Calculated properties

an adlayer of CHC on Al/Rh-terminated RhAl(110), 1.01 nm² cell by rev-vdW-DF2 (remark: not checked against measurements; the surface itself rearranges; lies above a mixture of thinner and denser layers in rev-vdW-DF2) → average formation energy per adsorbed species at 9.9 per square nanometre, relative to CH4 and H2 in the gas phase 4.14 eV
atomic chlorine on the Si-terminated (011) face of IrSi (axes b < a < c), periodic surface cell of 1.57 square nanometres by r2SCAN+rVV10//rev-vdW-DF2 (remark: not checked against measurements; the surface itself rearranges; may be far too high, as forms that rebuild the surface were set aside) → E_f per adsorbate at 12.7 nm⁻² (average, referenced to Cl2(g)) -1.39 eV, E_f per adsorbate at 13.3 nm⁻² (average, referenced to Cl2(g)) -1.29 eV
atomic Co adsorbed on Co/Si-terminated CoSi(100), periodic surface cell of 1.17 square nanometres by RPBE//rev-vdW-DF2 (remark: not checked against measurements; the surface itself rearranges; lies above a mixture of thinner and denser layers in rev-vdW-DF2) → mean formation energy per adsorbate under Co-rich conditions (μ_Co of the bulk solid) at 5.1 nm⁻² 0.67 eV
CN/NiSi(010) adlayer (Ni/Si-terminated substrate, axes b < a < c), periodic surface cell of 1.16 square nanometres by rev-vdW-DF2 (remark: not checked against measurements; the surface itself rearranges; may be far too high, as forms that rebuild the surface were set aside) → average formation energy per adsorbate at a coverage of 13.9 nm⁻², relative to gas-phase CH4, NH3 and H2 2.96 eV